Simulation summary

Q: What does DFT-r2SCAN give for CaIrGe (space group P4/nmm)?
A: The Ca 3d PDOS at EF (states/eV/Ca atom) is 0.54, the Ir 5d PDOS at EF (states/eV/Ir atom) is 0.36, the Ge 4s PDOS at EF (states/eV/Ge atom) is 0.041 and the Ge 4p PDOS at EF (states/eV/Ge atom) is 0.36.

Task: estimate the DFT-r2SCAN result for UCoSiC (space group No. 129).
Answer: U 6d PDOS at EF (states/eV/U atom) 0.028, U 5f PDOS at EF (states/eV/U atom) 0.34, Co 3d PDOS at EF (states/eV/Co atom) 0.056, Si 3p PDOS at EF (states/eV/Si atom) 0.013 and C 2p PDOS at EF (states/eV/C atom) 0.016

Task: estimate the DFT-r2SCAN result for Mg₃Rh₃Sb (space group No. 166).
Answer: Rh 4d PDOS at EF (states/eV/Rh atom) 0.57, Sb 5s PDOS at EF (states/eV/Sb atom) 0.079 and Sb 5p PDOS at EF (states/eV/Sb atom) 0.33

Task: estimate the DFT-r2SCAN result for Mg4In5Sn (space group P4/mmm).
Answer: In 5s PDOS at EF (states/eV/In atom) 0.12, In 5p PDOS at EF (states/eV/In atom) 0.42, Sn 5s PDOS at EF (states/eV/Sn atom) 0.16 and Sn 5p PDOS at EF (states/eV/Sn atom) 0.43

Task: estimate the DFT-r2SCAN result for Ti₃IrAl₂N (space group No. 227).
Answer: Ti 3d PDOS at EF (states/eV/Ti atom) 0.70, Ir 5d PDOS at EF (states/eV/Ir atom) 0.36, Al 3p PDOS at EF (states/eV/Al atom) 0.31 and N 2p PDOS at EF (states/eV/N atom) 0.030

Task: estimate the DFT-r2SCAN result for Cu₃GaCr₈Se₁₆ (space group No. 160).
Answer: Cu 3d PDOS at EF (states/eV/Cu atom) 0.42, Ga 4s PDOS at EF (states/eV/Ga atom) 0.005, Ga 4p PDOS at EF (states/eV/Ga atom) 0.019, Cr 3d PDOS at EF (states/eV/Cr atom) 0.19 and Se 4p PDOS at EF (states/eV/Se atom) 0.35

Task: estimate the DFT-r2SCAN result for Ca₆As₂ON (space group No. 123).
Answer: Ca 3d PDOS at EF (states/eV/Ca atom) 0.36, As 4s PDOS at EF (states/eV/As atom) 0.035, As 4p PDOS at EF (states/eV/As atom) 0.033, O 2p PDOS at EF (states/eV/O atom) 0.004 and N 2p PDOS at EF (states/eV/N atom) 0.007

Task: estimate the DFT-r2SCAN result for Zr₂CuAl (space group No. 38).
Answer: Zr 4d PDOS at EF (states/eV/Zr atom) 1.50, Cu 3d PDOS at EF (states/eV/Cu atom) 0.19 and Al 3p PDOS at EF (states/eV/Al atom) 0.43